Simulation summary

| crystal | system | functional | remark | result |
|---|---|---|---|---|
| hydroxylated α-cristobalite SiO2(101) (4.9 OH/nm², single silanols) | etch step (*O)3SiCl + HF(g) → (*O)3SiF + HCl(g) (HF replacing Cl), A_cell = 1.63 nm² | r2SCAN+rVV10 | this method missed its lab check on barriers; a higher saddle may lie on the way | energy barrier from the adsorbed reactants to the transition state 1.81 eV; barrier height relative to the separated reactants 1.09 eV; transition-state energy relative to the adsorbed products 1.96 eV |
| Si(100)-(2×1):F with one F on each dimer atom | etch step F2(g) → F (on a further Si and a further Si) + F (on a further Si), with the surface's Si-Si parted (the first reaction of F2 near the Si-Ge back bond of (*Ge)SiF3; once the site has reacted with 2 F2; Ge in place of two of the site's Si neighbours), 1.18 nm² slab cell | r2SCAN+rVV10 | this method missed its lab check on barriers; another bond may react more easily; the saddle may be that of another motion | intrinsic activation energy (relative to the adsorbed reactant) 0.05 eV; TS energy relative to separated reactants -0.13 eV; reverse reaction barrier 5.70 eV; overall activation energy, taken as the largest climb from any state to a later one 0.05 eV |